Calculated properties

We ran HSE06 on interstitial H close to the interface of HfO₂ on the Ga-terminated (001) surface of GaAs (0.7 Å into the amorphous HfO2 from interface 2, the lower cation-terminated (001) face of GaAs against HfO2, bonded to 1 O at charge +1, bonded to 1 O at charge -1) (remark: one site in one model; one charge is only metastable; the H stays a proton, with its electrons on the stack's own atoms; this method missed its lab check) and found that its ε_vert(0→+1) − E_VBM(GaAs) is 1.28 eV, its reorganisation energy released in charge state +1 after vertical charge transition from 0 is 0.58 eV and its configuration coordinate displacement ΔQ for the +1/0 transition is 5.4 amu^½ Å.